Calculated properties

Sr2AuZn2 (space group C2/m)
functional: r2SCAN
width of the hyperbolic frequency range: 0.00 eV
mean imaginary part of the interband dielectric function from 800 to 2500 nm: 40

Cu1 Ga4 Sr1 (space group Cmcm, orthorhombic)
functional: r2SCAN
width of the hyperbolic frequency range: 0.00 eV
mean imaginary part of the interband dielectric function from 800 to 2500 nm: 63

Ti2Nb8Rh (space group C2/m)
functional: r2SCAN
width of the hyperbolic frequency range: 0.00 eV
mean imaginary part of the interband dielectric function from 800 to 2500 nm: 67

In7 Mg3 (space group C2/m, monoclinic)
functional: r2SCAN
width of the hyperbolic frequency range: 0.00 eV
mean imaginary part of the interband dielectric function from 800 to 2500 nm: 85

Au1 Ca2 In7 (space group P$\bar{4}$m2, tetragonal)
functional: r2SCAN
width of the hyperbolic frequency range: 0.02 eV
mean imaginary part of the interband dielectric function from 800 to 2500 nm: 31

C1 I5 Y4 (space group C2/m, monoclinic)
functional: r2SCAN+rVV10
width of the hyperbolic frequency range: 0.48 eV
mean imaginary part of the interband dielectric function from 800 to 2500 nm: 3.9

CoIr2Ga3 (space group P4/mmm)
functional: r2SCAN
width of the hyperbolic frequency range: 0.00 eV
mean imaginary part of the interband dielectric function from 800 to 2500 nm: 25

P3 S1 Zr4 (space group R$\bar{3}$m, rhombohedral)
functional: r2SCAN
width of the hyperbolic frequency range: 0.00 eV
mean imaginary part of the interband dielectric function from 800 to 2500 nm: 27